PET-OMat-S (machine-learned potential) gives TaNbP2 in Pc a bulk elastic modulus of 198 GPa. GGA-PBEsol predicts that W2MoSi6 in I4/mmm has a bulk elastic modulus of 228 GPa. PBE+D3(BJ) gives In2SeS in P63mc a bulk elastic modulus of 28 GPa. MACE-MPA-0 (machine-learned potential) predicts that orthorhombic C1 Mo1 W1 in Pna2_1 has a bulk elastic modulus of 338 GPa. PET-MAD-S 1.6 (machine-learned potential) predicts that tetragonal Nb1 Ta1 Te8 in P422 has a bulk elastic modulus of 29 GPa. PET-OMat-S (machine-learned potential) predicts that orthorhombic As2 Mg6 P1 Sb1 in Fmm2 has a bulk elastic modulus of 43 GPa. MACE-MPA-0+D3(BJ) (machine-learned potential) predicts that rhombohedral As1 In5 P2 Sb2 in R3m has a bulk elastic modulus of 53 GPa. GGA-PBE predicts that tetragonal tungsten trioxide in P4/nmm has a bulk elastic modulus of 156 GPa. In experiments on WO3 (P21/c), the bulk modulus is 27 GPa.